DFT results

Q: What does rev-vdW-DF2 give for cubic CuZrF6 [Fm-3m]?
A: The computed band gap is 0.00 eV.

Task: estimate the LDA result for ScGeNO2 [Imma].
Answer: computed band gap 1.11 eV

Task: estimate the r2SCAN result for SnPbSeTe [Pmmm] (2 GPa).
Answer: computed band gap 0.00 eV

Task: estimate the HSE06 result for LaFeO3 [Imma] (remark: doubtful).
Answer: computed band gap 1.80 eV